Calculated properties

orthorhombic Ti₃Ru [Immm] | MACE-MPA-0 (machine-learned potential) | Hill shear modulus: 66.92 GPa | polycrystalline Young's modulus (Hill): 176.4 GPa | Poisson's ratio (Hill): 0.318 | longitudinal acoustic velocity (polycrystalline average): 6.207 km/s | polycrystalline transverse sound velocity: 3.206 km/s | Θ_D (elastic): 427.7 K
orthorhombic Ga₂Al₂N₃P [Cmm2] | PET-OMAD-S (machine-learned potential) | Hill shear modulus: 79.52 GPa | polycrystalline Young's modulus (Hill): 202.2 GPa | Poisson's ratio (Hill): 0.272 | Vickers hardness predicted by an empirical model: 12.01 GPa | longitudinal acoustic velocity (polycrystalline average): 7.714 km/s | polycrystalline transverse sound velocity: 4.320 km/s
monoclinic Na₂LaSbTe₄ [P2/m] | PET-OMat-S (machine-learned potential) | Hill shear modulus: 14.83 GPa | polycrystalline Young's modulus (Hill): 37.54 GPa | Poisson's ratio (Hill): 0.266 | longitudinal acoustic velocity (polycrystalline average): 3.047 km/s | polycrystalline transverse sound velocity: 1.722 km/s | Θ_D (elastic): 176.2 K
rhombohedral CdCu₄S₄Se [R3m] | PET-MAD-S 1.6 (machine-learned potential) | Hill shear modulus: 16.87 GPa | polycrystalline Young's modulus (Hill): 47.24 GPa | elastic modulus C11: 98.37 GPa | elastic modulus C12: 68.76 GPa | elastic modulus C13: 62.47 GPa | elastic modulus C33: 126.2 GPa